compound, symmetry, system, functional, result
orthorhombic CdMgS2, Pmn21, -2.4% uniaxial strain along [001], DFT-PBEsol, elastic strain energy 1.105 meV per atom; uniaxial stress σ (positive in tension) -0.599 GPa
tetragonal Ga2SiSe, I-42d, +0.5% biaxial strain in the (100) plane, SevenNet-l3i5 (machine-learned potential), elastic strain energy 0.264 meV per atom; average of the two in-plane principal stresses (tension taken as positive) 0.338 GPa
cubic Sr2RuH6, Fm-3m, +2% biaxial strain in the (001) plane, PET-MAD-S 1.6+D3(BJ) (machine-learned potential), elastic strain energy 3.738 meV per atom; average of the two in-plane principal stresses (tension taken as positive) 2.445 GPa
D03 Cu3Al, -, +1% uniaxial strain along [001], PET-OMAD-S (machine-learned potential), elastic strain energy 0.026 meV per atom; uniaxial stress σ (positive in tension) 0.056 GPa
rhombohedral BeCd3S2Se2, R3m, +0.5% biaxial strain in the (10-10) plane, DFT-r2SCAN, elastic strain energy 0.347 meV per atom; average of the two in-plane principal stresses (tension taken as positive) 0.459 GPa
monoclinic Ba2Er2O5, C2/m, +2.25% biaxial strain in the (010) plane, rigid-ion Morse (force field), elastic strain energy 7.474 meV per atom; average of the two in-plane principal stresses (tension taken as positive) 2.980 GPa
tetragonal Ba2IrO4, I4/mmm, -0.5% biaxial strain in the (110) plane, PET-MAD-S 1.6 (machine-learned potential), elastic strain energy 0.434 meV per atom; average of the two in-plane principal stresses (tension taken as positive) -0.975 GPa
MoPt4, I4/m, "+1% biaxial strain in the (001) plane, other dimensions held", MEAM (force field), elastic strain energy 5.282 meV per atom; average of the two in-plane principal stresses (tension taken as positive) 5.489 GPa